Computed values

crystal	symmetry	system	functional	remark	surface energy [J/m2]	measured
B2 AlNi	-	(110)-oriented surface, 16.2 Å thick	PBE	doubtful: it includes the strain energy of another functional's geometry	1.5	-
ordered Al₀.₇₅In₀.₂₅	#139	(100)-oriented surface, 6.3 Å thick	r2SCAN	doubtful: it includes the strain energy of another functional's geometry	0.7	-
GeNiPtSi	#99	(110)-oriented surface, 9.5 Å thick	PBE	doubtful: it includes the strain energy of another functional's geometry	0.5	-
Nb₂Ru₉Ta	#164	(0001)-oriented surface, 6.7 Å thick	PBEsol	-	2.7	-
rhombohedral Ni₃S₂	-	(0001)-oriented surface, 9.5 Å thick	r2SCAN	-	1.4	-
CsKS	F-43m	(110) surface, 8.2 Å film	PET-OMAD-S (machine-learned potential)	-	0.2	-
C₅TaZr₄	#139	(110)-oriented surface, 6.9 Å thick	PBEsol	-	1.8	-
ordered TiSi₀.₅Ge₁.₅	#5	(100)-oriented surface, 8.7 Å thick	PET-OMat-S (machine-learned potential)	-	1.3	-
Al₃AsSb₂	#44	(010)-oriented surface, 6.4 Å thick	PET-OMat-S (machine-learned potential)	-	0.6	-
O₂Ti	#180	(101̄1)-oriented surface, 7.8 Å thick	r2SCAN	doubtful: it includes the strain energy of another functional's geometry	0.3	O2Ti (rutile, P42/mnm): mean surface energy = 2.2 J/m² (anhydrous surface)
AgP2	P21/c	(001) surface, 14.2 Å film	PET-OMAD-S (machine-learned potential)	-	1.1	-
ordered Sr₀.₅Ca₀.₅TiO₃	#121	(100)-oriented surface, 8.2 Å thick	PBE	-	0.9	-
NbP	#187	(112̄0)-oriented surface, 6.6 Å thick	SevenNet-l3i5 (machine-learned potential)	-	2.1	-
WSiC2	R3m	(11-20) surface, 6.2 Å film	r2SCAN	doubtful: it includes the strain energy of another functional's geometry	2.1	-
SiTi	#225	(110)-oriented surface, 3.6 Å thick	PBE	-	1.8	-
face-centered cubic Au	-	(111)-oriented surface, 9.5 Å thick	SevenNet-0 (machine-learned potential)	-	0.7	Au (fcc, Fm-3m): mean surface energy = 1.4 J/m²
MnSb	#194	(112̄0)-oriented surface, 8.0 Å thick	PBE	doubtful: it includes the strain energy of another functional's geometry	0.9	-
Heusler LiAg2Sn	Fm-3m	(110) surface, 9.3 Å film	PBE	doubtful: it includes the strain energy of another functional's geometry	0.6	-
ORb	#71	(100)-oriented surface, 8.3 Å thick	TPSS	doubtful: it includes the strain energy of another functional's geometry	0.4	-
wurtzite GaN	#186	(101̄0)-oriented surface, 13.8 Å thick	PBE	doubtful: it includes the strain energy of another functional's geometry	1.8	-
NaCl-type SSr	-	(001)-oriented surface, 8.9 Å thick	PET-OMAD-S (machine-learned potential)	-	0.4	-
NiAl5	C2/m	(100) surface, 13.3 Å film	PET-OMat-S (machine-learned potential)	-	0.7	-
CrB-type SiY	-	(100)-oriented surface, 8.6 Å thick	PBE	-	1.6	-
A-type O₃Sc₂	-	(0001)-oriented surface, 5.5 Å thick	PBEsol	-	0.6	-
IrRu	#59	(001)-oriented surface, 4.7 Å thick	rev-vdW-DF2	doubtful: it includes the strain energy of another functional's geometry	4.1	-
Rh₂Th	#194	(101̄0)-oriented surface, 8.1 Å thick	MACE-MPA-0 (machine-learned potential)	-	1.5	-
O₂Si	#33	(010)-oriented surface, 14.1 Å thick	BKS (force field)	doubtful	2.8	O2Si (phase not stated): mean surface energy = 0.287 J/m²
NiAs-type PV	-	(101̄0)-oriented surface, 10.9 Å thick	PET-OMat-S (machine-learned potential)	-	1.6	-
GeN₂OSi	#4	(100)-oriented surface, 19.3 Å thick	PBE	-	1.6	-
η2-AlCu	-	(100)-oriented surface, 13.9 Å thick	EAM (force field)	-	1.2	-
B20 NiSi	P213	(001) surface, 8.9 Å film	MACE-MPA-0 (machine-learned potential)	-	1.2	-
FeSbAs	Pmn21	(100) surface, 6.0 Å film	PBEsol	doubtful	1.4	-